Relaxed structures from a DFT study of PtSi (Pnma); MnP-type structure, axes b < a < c, in shear on (010) along [001]

They can include metastable forms, forms that only their symmetry keeps from distorting, and reference structures, such as a clean host or a free molecule. Many lattices were held, and may come from another functional.

The crystal (PtSi), relaxed in r2SCAN with its shear strain held at 1.4% and its other strains free:
{"group": "P2_1/c", "cell": {"a": 3.612, "b": 5.611, "c": 6.918, "beta": 120.67}, "sites": [["Pt", "4e", 0.0596, 0.0068, 0.3061], ["Si", "4e", 0.3376, 0.178, 0.0826]]}

The crystal (PtSi), relaxed in r2SCAN with its shear strain held at 3.5% and its other strains free:
{"group": "P2_1/c", "cell": {"a": 3.62, "b": 5.605, "c": 6.854, "beta": 119.86}, "sites": [["Pt", "4e", 0.0653, 0.0069, 0.3063], ["Si", "4e", 0.3452, 0.1778, 0.0828]]}

The crystal (PtSi), relaxed in r2SCAN with its shear strain held at 7% and its other strains free:
{"group": "P2_1/c", "cell": {"a": 3.652, "b": 5.585, "c": 6.75, "beta": 118.7}, "sites": [["Pt", "4e", 0.0757, 0.0075, 0.307], ["Si", "4e", 0.359, 0.1771, 0.0837]]}

The crystal (PtSi), relaxed in r2SCAN with its shear strain held at 10.5% and its other strains free:
{"group": "P2_1/c", "cell": {"a": 3.706, "b": 5.561, "c": 6.645, "beta": 117.83}, "sites": [["Pt", "4e", 0.0858, 0.0091, 0.3077], ["Si", "4e", 0.3741, 0.1761, 0.0854]]}

The crystal (PtSi), relaxed in r2SCAN with its shear strain held at 14% and its other strains free:
{"group": "P2_1/c", "cell": {"a": 3.784, "b": 5.54, "c": 6.535, "beta": 117.34}, "sites": [["Pt", "4e", 0.0967, 0.0122, 0.3082], ["Si", "4e", 0.392, 0.1748, 0.0881]]}

The crystal (PtSi), relaxed in r2SCAN with its shear strain held at 21% and its other strains free:
{"group": "P2_1/c", "cell": {"a": 3.911, "b": 5.444, "c": 6.417, "beta": 115.55}, "sites": [["Pt", "4e", 0.3954, 0.5175, 0.1964], ["Si", "4e", 0.0827, 0.6783, 0.4099]]}

The crystal (PtSi), relaxed in r2SCAN with its shear strain held at 19.25% and its other strains free:
{"group": "P2_1/c", "cell": {"a": 3.913, "b": 5.51, "c": 6.385, "beta": 116.86}, "sites": [["Pt", "4e", 0.1082, 0.0181, 0.3064], ["Si", "4e", 0.418, 0.1746, 0.0926]]}

The crystal (PtSi), relaxed in r2SCAN with its shear strain held at 17.5% and its other strains free:
{"group": "P2_1/c", "cell": {"a": 3.878, "b": 5.531, "c": 6.421, "beta": 117.21}, "sites": [["Pt", "4e", 0.1062, 0.017, 0.3075], ["Si", "4e", 0.4118, 0.1738, 0.0918]]}

The crystal (PtSi), relaxed in PBEsol with its shear strain held at 1.4% and its other strains free:
{"group": "P2_1/c", "cell": {"a": 3.61, "b": 5.578, "c": 6.891, "beta": 120.79}, "sites": [["Pt", "4e", 0.0605, 0.0024, 0.8078], ["Si", "4e", 0.3387, 0.1779, 0.5845]]}

The crystal (PtSi), relaxed in PBEsol with its shear strain held at 3.5% and its other strains free:
{"group": "P2_1/c", "cell": {"a": 3.619, "b": 5.571, "c": 6.828, "beta": 119.99}, "sites": [["Pt", "4e", 0.065, 0.0024, 0.308], ["Si", "4e", 0.3452, 0.1778, 0.0848]]}

The crystal (PtSi), relaxed in PBEsol with its shear strain held at 7% and its other strains free:
{"group": "P2_1/c", "cell": {"a": 3.65, "b": 5.55, "c": 6.724, "beta": 118.81}, "sites": [["Pt", "4e", 0.0732, 0.0026, 0.8084], ["Si", "4e", 0.357, 0.1774, 0.5857]]}

The crystal (PtSi), relaxed in PBEsol with its shear strain held at 10.5% and its other strains free:
{"group": "P2_1/c", "cell": {"a": 3.698, "b": 5.52, "c": 6.623, "beta": 117.86}, "sites": [["Pt", "4e", 0.0813, 0.0031, 0.809], ["Si", "4e", 0.3695, 0.1768, 0.5872]]}

The crystal (PtSi), relaxed in PBEsol with its shear strain held at 14% and its other strains free:
{"group": "P2_1/c", "cell": {"a": 3.762, "b": 5.487, "c": 6.524, "beta": 117.13}, "sites": [["Pt", "4e", 0.0892, 0.0045, 0.8093], ["Si", "4e", 0.3831, 0.1762, 0.5893]]}

The crystal (PtSi), relaxed in PBEsol with its shear strain held at 17.5% and its other strains free:
{"group": "P2_1/c", "cell": {"a": 3.843, "b": 5.456, "c": 6.425, "beta": 116.69}, "sites": [["Pt", "4e", 0.0963, 0.0074, 0.8085], ["Si", "4e", 0.3992, 0.1758, 0.5921]]}

The crystal (PtSi), relaxed in PBEsol with its shear strain held at 21% and its other strains free:
{"group": "P2_1/c", "cell": {"a": 3.751, "b": 5.287, "c": 6.606, "beta": 112.12}, "sites": [["Pt", "4e", 0.0246, 0.5004, 0.2876], ["Si", "4e", 0.3765, 0.2028, 0.5829]]}

The crystal (PtSi), relaxed in PBEsol with its shear strain held at 19.25% and its other strains free:
{"group": "P2_1/c", "cell": {"a": 3.802, "b": 5.374, "c": 6.498, "beta": 114.58}, "sites": [["Pt", "4e", 0.0837, 0.0049, 0.3049], ["Si", "4e", 0.3919, 0.182, 0.0876]]}

The crystal (PtSi), relaxed in PBEsol with its shear strain held at 18.37% and its other strains free:
{"group": "P2_1/c", "cell": {"a": 3.865, "b": 5.449, "c": 6.401, "beta": 116.63}, "sites": [["Pt", "4e", 0.0979, 0.0084, 0.3082], ["Si", "4e", 0.4035, 0.1757, 0.0929]]}

The crystal (PtSi), relaxed in PBEsol with its shear strain held at 16.23% and its other strains free:
{"group": "P2_1/c", "cell": {"a": 3.815, "b": 5.47, "c": 6.456, "beta": 116.89}, "sites": [["Pt", "4e", 0.0943, 0.0065, 0.309], ["Si", "4e", 0.394, 0.1756, 0.0913]]}

The crystal (PtSi), relaxed in RPBE with its shear strain held at 1.4% and its other strains free:
{"group": "P2_1/c", "cell": {"a": 3.647, "b": 5.685, "c": 6.995, "beta": 120.61}, "sites": [["Pt", "4e", 0.0589, 0.0068, 0.8058], ["Si", "4e", 0.3375, 0.1784, 0.5827]]}

The crystal (PtSi), relaxed in RPBE with its shear strain held at 3.5% and its other strains free:
{"group": "P2_1/c", "cell": {"a": 3.656, "b": 5.679, "c": 6.931, "beta": 119.81}, "sites": [["Pt", "4e", 0.0641, 0.0069, 0.3059], ["Si", "4e", 0.3448, 0.1782, 0.083]]}

The crystal (PtSi), relaxed in RPBE with its shear strain held at 7% and its other strains free:
{"group": "P2_1/c", "cell": {"a": 3.689, "b": 5.655, "c": 6.826, "beta": 118.67}, "sites": [["Pt", "4e", 0.0743, 0.0074, 0.3066], ["Si", "4e", 0.3587, 0.1776, 0.084]]}

The crystal (PtSi), relaxed in RPBE with its shear strain held at 10.5% and its other strains free:
{"group": "P2_1/c", "cell": {"a": 3.745, "b": 5.624, "c": 6.723, "beta": 117.78}, "sites": [["Pt", "4e", 0.0847, 0.0087, 0.8074], ["Si", "4e", 0.3738, 0.1766, 0.5859]]}

The crystal (PtSi), relaxed in RPBE with its shear strain held at 14% and its other strains free:
{"group": "P2_1/c", "cell": {"a": 3.824, "b": 5.596, "c": 6.618, "beta": 117.27}, "sites": [["Pt", "4e", 0.0953, 0.0118, 0.3078], ["Si", "4e", 0.3919, 0.1753, 0.0887]]}

The crystal (PtSi), relaxed in RPBE with its shear strain held at 17.5% and its other strains free:
{"group": "P2_1/c", "cell": {"a": 3.915, "b": 5.574, "c": 6.512, "beta": 117.01}, "sites": [["Pt", "4e", 0.1039, 0.0156, 0.307], ["Si", "4e", 0.4101, 0.1747, 0.092]]}

The crystal (PtSi), relaxed in RPBE with its shear strain held at 21% and its other strains free:
{"group": "P2_1/c", "cell": {"a": 3.945, "b": 5.484, "c": 6.514, "beta": 115.26}, "sites": [["Pt", "4e", 0.1021, 0.0161, 0.3031], ["Si", "4e", 0.4154, 0.1795, 0.09]]}

The crystal (PtSi), relaxed in RPBE with its shear strain held at 19.25% and its other strains free:
{"group": "P2_1/c", "cell": {"a": 3.938, "b": 5.533, "c": 6.501, "beta": 116.33}, "sites": [["Pt", "4e", 0.1039, 0.0158, 0.8053], ["Si", "4e", 0.4137, 0.1764, 0.5917]]}

The crystal (PtSi), relaxed in RPBE with its shear strain held at 18.37% and its other strains free:
{"group": "P2_1/c", "cell": {"a": 3.933, "b": 5.559, "c": 6.497, "beta": 116.81}, "sites": [["Pt", "4e", 0.1045, 0.0158, 0.8063], ["Si", "4e", 0.4129, 0.1753, 0.5924]]}

The crystal (PtSi), relaxed in RPBE with its shear strain held at 15.75% and its other strains free:
{"group": "P2_1/c", "cell": {"a": 3.873, "b": 5.586, "c": 6.56, "beta": 117.2}, "sites": [["Pt", "4e", 0.1004, 0.0138, 0.8076], ["Si", "4e", 0.4018, 0.1747, 0.5905]]}
